Computed values

Within r2SCAN+rVV10, the reaction SiHCl2* → SiCl2* + H* (decomposition of an adsorbed fragment; the group's H moves to a surface Ge atom that is two bonds from its site, and its Si atom bonds to a surface Ge atom that is three or more bonds from its site) at the two atoms of one dimer (Ge-SiHCl2 and Ge-H) on Ge monolayer on Si(001)-(2×1), bare except at the reaction site (periodic surface cell, 2.36 nm²) (remark: a bare dimer is flat rather than buckled in some state) is found to have a difference in zero-point energy between products and reactants (products minus reactants) of -0.02 eV.
Within r2SCAN+rVV10, the reaction Cl* + H* → HCl(g) (recombinative desorption) at neighbouring atoms of two dimers in one row (Si-Cl and Si-H) on otherwise clean Si(001)-2×1, calculated in a cell of four dimers (periodic surface cell, 1.18 nm²) is found to have a ZPE contribution to the reaction energy, taken to the separated products of -0.08 eV.